Crystal & System & Method & Remark & Result \\
\hline
CNH adsorbed on the Al-terminated θ-CuAl₂(001) surface & - & rev-vdW-DF2 & - & shortest C-Al distance (adsorbate C, surface Al) 2.00 Å; shortest C-Cu distance (adsorbate C, surface Cu) 2.02 Å; shortest N-Al distance (adsorbate N, surface Al) 1.99 Å; C–N bond length in the adsorbate 1.49 Å; N–H bond length in the adsorbate 1.03 Å \\
cyclo[C(CHCH3)CHCHCHCH] adsorbed on Al-terminated RuAl(100) precovered with 7.4 Al per nm² & 1.07 nm² cell & rev-vdW-DF2 & an adsorbed state may be short-lived & shortest C-Al distance (adsorbate C, surface Al) 2.10 Å; d_max(C-C) within the adsorbate 1.52 Å \\
Cp adsorbed on Al-terminated Al3Ta(110) & - & rev-vdW-DF2 & - & shortest C-Al distance (adsorbate C, surface Al) 2.27 Å; d_max(C-C) within the adsorbate 1.44 Å \\